diindium sulfide (In2S) (P-3m1); r2SCAN+rVV10; ρ 5.85 g cm⁻³; decomposition energy (negative if stable) 84 meV atom⁻¹; cohesive energy 3.18 eV/atom; density of states at the Fermi level 0.29 per eV per atom [measured: In2S (phase not stated): density 5.87 g/cm³]
MgSb2Se4 (R-3m); a learned potential, harmonic, on a structure that the potential relaxed and DFT didn't; lowest zone-center optical phonon frequency (MLIP, imaginary shown as negative) 38 cm^-1; ML-potential frequency of the top Gamma-point phonon excluding the LO shift 261 cm^-1; minimum phonon frequency over cell-doubling q-points with a machine-learned interatomic potential (negative values denote imaginary frequencies) 19 cm^-1; most negative phonon frequency (MLIP, 0 if no imaginary modes) 0 cm^-1; maximum phonon frequency (machine-learning potential) 289 cm^-1; average vibrational frequency calculated with a machine-learned force field 126 cm^-1
Sr2InGe (P21/m); r2SCAN; principal plasma energy ratio ħω_p,mid/ħω_p,max 0.72; solar absorption efficiency of a flat surface 57 %; luminous transmittance in daylight (200 nm film) 0.00 %; plasmonic FOM (−Re ε/Im ε) at 555 nm 0.00; reflectivity at 555 nm 45 %; polarization-dependent reflectance difference (555 nm) 27 points
Cu3HgTe2 (C2/m); r2SCAN+rVV10; mean atomic volume 22.4 Å³/atom
Sr2Ni (Pnma); r2SCAN+rVV10; shear modulus μ 11 GPa; modulus of elasticity 26 GPa
(100) Hf2ZrGe2 surface (P4/mbm); r2SCAN; E_surf 1.97 J m-2
Ti3VC4 (Cmmm), (201) surface; r2SCAN; E_surf 1.56 J m-2
(0001) Ca2PCl surface (R-3m); r2SCAN+rVV10; IP 4.40 eV